DFT results

Ni6SnSe2 [I4mm], (100) surface, 5.5 Å film | r²SCAN | surface energy per unit area: 1.3 J m-2
CuBiS2 [Fdd2], (010) surface, 9.7 Å film | r²SCAN (remark: doubtful: the cells may differ in a second way, such as a distortion that only some of them made, so their differences needn't come from the stated change) | surface energy per unit area: 0.1 J m-2
UAsS [I4/mmm] | HSE06 (remark: doubtful: the cells may be in different spin or electronic states, so their differences needn't come from the stated change) | DOS near EF (about ±0.4 eV): 0.449 states/eV per atom | degree of spin polarisation around EF: 68.60 % | largest atomic spin magnetic moment: 2.280 μB [experimental value: UAsS (P4/nmm): ordered moment 1.14 μB (for U, neutron diffraction)]
Ag3Cu7 [P4/mmm], (101) surface, 5.6 Å film | LDA (remark: doubtful: it includes the strain energy of another functional's geometry) | surface energy per unit area: 1.7 J m-2